First-principles data

r²SCAN run on Al2Zn2Fe3Mn (No. 69) finished: ΔHf = -0.14 eV/atom
SOGGA run on Mg2HgZn2Te5 (Imm2) finished: hole effective mass (harmonic mean over directions) = 0.372 m0
HSEsol run on SnGe5Si8 (No. 8), V_Si× defect (site 4 of 8), cell size N_atoms = 42 finished: calculated occupied-unoccupied gap = 0.000 eV, net spin magnetic moment per cell = 0.000 μ_B, highest spin moment of any atom = 0.000 μ_B
r²SCAN run on GeHfO3(11-20) slab (No. 160), film thickness 8.6 Å finished: electron affinity = 2.64 eV
HLE17 run on GaBaNaF6 (No. 149), H_i× defect, cell size N_atoms = 27 (remark: doubtful: differences from other cells or methods may come from unequal k-meshes, smearings or other settings) finished: highest spin moment of any atom = 0.441 μ_B
HSE06 run on TaVC2(100) slab (No. 12), film thickness 6.5 Å finished: calculated band gap = 0.00 eV
PBEsol run on Y6Mg2C(110) slab (No. 12), film thickness 11.4 Å finished: surface formation energy = 1.01 J/m^2
HSE06 run on Cd2MgSSe2(100) slab (No. 36), film thickness 18.9 Å finished: electron affinity = 4.06 eV
HSE06 run on HCuTlSO5 (No. 11) finished: calculated occupied-unoccupied gap = 3.775 eV, highest spin moment of any atom = 0.769 μ_B
HSE06 run on GaNb(001) slab (No. 141), film thickness 4.9 Å (remark: doubtful: it includes the strain energy of another functional's geometry) finished: surface formation energy = 1.69 J/m^2
PBEsol run on Ba4BiSe2 (I41/amd), neutral Bi interstitial, 28-atom cell finished: average DOS within approximately ±0.4 eV of the Fermi level = 0.436 states/eV per atom
PBEsol+D3(BJ) run on O2I (No. 14), V_I× defect (4-fold site), cell size N_atoms = 24 finished: calculated widest gap in the density of states around EF = 0.938 eV, calculated occupied-unoccupied gap = 0.411 eV